Q: What does LDA give for AgSn2 (I4/mcm)?
A: The density of states N(E) averaged over approximately EF ± 0.2 eV is 0.385 states/eV per atom.

Q: What does PBEsol give for PbPtO4 (Cmmm) (on the lattice of SnPtO4)?
A: The density of states N(E) averaged over approximately EF ± 0.2 eV is 0.117 states/eV per atom.

Task: estimate the r2SCAN+SOC result for AlCu2Ir (P2/m, #10).
Answer: density of states N(E) averaged over approximately EF ± 0.2 eV 0.361 states/eV per atom and average Fermi velocity 5.966 10⁵ m/s

Task: estimate the PBEsol result for As2BaCu2 (P4/nmm, #129) (applied [001]–[100] shear of +3.6%).
Answer: density of states N(E) averaged over approximately EF ± 0.2 eV 0.380 states/eV per atom, strain energy per atom 4.925 meV/atom and τ 2.260 GPa

Q: What does optB88-vdW give for La2Rh3Ge (R-3m) (-3% biaxial strain in the (0001) plane)?
A: The density of states N(E) averaged over approximately EF ± 0.2 eV is 0.566 states/eV per atom.

Q: What does PBEsol give for HgTl (Pm-3m, #221)?
A: The density of states N(E) averaged over approximately EF ± 0.2 eV is 0.495 states/eV per atom, the average Fermi velocity is 11.62 10⁵ m/s, the G_VRH is 2.40 GPa, the Hill-averaged Young's modulus is 7.04 GPa, the elastic stiffness c11 is 37.53 GPa and the elastic stiffness c12 is 36.89 GPa.

Task: estimate the optB86b-vdW+SOC result for Mn2PtGe (P4/mmm) (-2.4% uniaxial strain along [100]).
Answer: density of states N(E) averaged over approximately EF ± 0.2 eV 0.817 states/eV per atom, maximum spin magnetic moment on a single atom 3.052 μB and largest absolute orbital contribution to an atom's magnetic moment 0.039 μB

Task: estimate the r2SCAN+SOC result for rutile-type osmium(IV) oxide (applied [110]–[001] shear of +1.8%).
Answer: density of states N(E) averaged over approximately EF ± 0.2 eV 0.390 states/eV per atom, strain energy per atom 1.201 meV/atom and τ 2.000 GPa

Task: estimate the HSE06 result for Ta5V2 (R-3m).
Answer: density of states N(E) averaged over approximately EF ± 0.2 eV 1.078 states/eV per atom

Task: estimate the WC result for Ca2PdAu (Fm-3m) (+0.5% biaxial strain in the (110) plane).
Answer: density of states N(E) averaged over approximately EF ± 0.2 eV 0.464 states/eV per atom and average Fermi velocity 6.874 10⁵ m/s

Task: estimate the r2SCAN+SOC result for ordered Hf0.25Zr0.75Ga (Cm, #8).
Answer: density of states N(E) averaged over approximately EF ± 0.2 eV 0.529 states/eV per atom

Q: What does PBEsol give for Ni3C (R-3c) (-1% biaxial strain in the (10-10) plane)?
A: The density of states N(E) averaged over approximately EF ± 0.2 eV is 0.645 states/eV per atom, the strain energy per atom is 1.526 meV/atom and the mean biaxial stress (tension positive) is -2.618 GPa.